First-principles data

a-GaF3, reaction Ga* + 3 F* + Zn(C2H5)2(g) → Ga vacancy + GaF2(C2H5)(g) + ZnF(C2H5)(g) at a top Ga atom (originally bonded to 5 F), surface unit cell of 1.39 nm² by RPBE//r²SCAN+rVV10 (remark: r2SCAN+rVV10 missed its lab check on which materials etch; one site of one small amorphous model) => total reaction energy per atom removed 0.96 eV
Si-O bond-cleavage reaction of Si(C(CH3)3)(OH)2-OSiH3 with HF in aqueous medium (cluster model of low-k film or silane monolayer), 3 added explicit waters, c(etchant) = 1 mol/L, associative path instead of the lowest path located by LC-ωPBE-D3(BJ)/SMD//B3LYP-D4 (remark: this method missed its lab check) => activation free energy at 25 °C (largest rise from the reactants or any earlier minimum) 88.2 kJ mol⁻¹
amorphous InGaO_x (In/Ga = 3/1), O atom (bonded to 4 In; 2.52 Å from the defect) at an O vacancy with one H 2.3 Å away (charge -1; as H on metal; the missing O was bonded to 4 In; the metals nearest to the vacant site are Ga at 1.6 Å, In at 2.2 Å, In at 2.3 Å, In at 2.6 Å and In at 3.7 Å) by r2SCAN (remark: such values missed their lab check; a learned potential made the glass; it may ionize in a larger cell; metals trap two of the electrons, and in HSE06 such forms are almost never as stable as charge +1) => C_Q(¹⁷O) 3.00 MHz, η (EFG) 0.59
hydroxylated m-HfO2(-111) slab with 2.3 singly coordinated and 2.3 bridge-bonded OH groups per nm² of surface, surface Hf atom (bonded to 6 O and H; 1.7 Å below the adsorbate-free surface's top heavy atom; one of 2 alike) beside intact adsorbed SiH2(NMe2)2, 0.76 nm⁻² coverage by r²SCAN ΔSCF on r²SCAN+rVV10 geometries (remark: its lab check passed, but had no case like this; its calibration, in a metal, may not carry over; a bond of the surface opens; less sure for a transition metal in a compound) => E_B(Hf 4f7/2) (adsorbate-free surface E_vac = 0, calibrated to one experimental line) 21.31 eV
gaseous InBr3(py), name: tribromo(pyridine)indium by G0W0@ωB97X-D3(BJ)//ωB97X-D3(BJ) (remark: not checked against measurements) => negative of the energy of occupied level 8 relative to vacuum, counted from the highest, degenerate levels grouped 14.4 eV, negative of the energy of occupied level 9 relative to vacuum, counted from the highest, degenerate levels grouped 15.2 eV, negative of the energy of occupied level 10 relative to vacuum, counted from the highest, degenerate levels grouped 16.1 eV, negative of the energy of occupied level 11 relative to vacuum, counted from the highest, degenerate levels grouped 17.4 eV, negative of the energy of occupied level 12 relative to vacuum, counted from the highest, degenerate levels grouped 17.6 eV, negative of the energy of occupied level 13 relative to vacuum, counted from the highest, degenerate levels grouped 19.1 eV
vacancy-compensated Ce-doped zinc-blende Zn0.67Mg0.33O (Ce on 2.08% and vacancies on 2.08% of cation sites), unstressed, disorder represented by a single Zn30Mg16CeO48 quasirandom cell by LDA (remark: not checked against measurements) => a-axis lattice parameter 4.500 angstrom
Cd-doped layered hexagonal ZnS (41.7% of cation sites, layers held flat), unstressed, disorder represented by a single Zn28Cd20S48 quasirandom cell by r²SCAN+rVV10 => V per cation 42.54 Å³, axial ratio c/a 1.400
surface reaction SiH2I2_ads → SiH2I_ads + I_ads on Ti5Si3(0001), Si/Ti termination by harmonic transition-state theory on optB88-vdW//rev-vdW-DF2 (remark: the same calculation in rev-vdW-DF2 missed its lab check on barriers; the program warned about an electronic state; it probably has a faster way to split) => lg(k_rev/s⁻¹) at 300 °C, site-normalised, unit coverages -4.7, common logarithm of the reaction probability per molecule striking the surface from the gas at 300 °C 0.0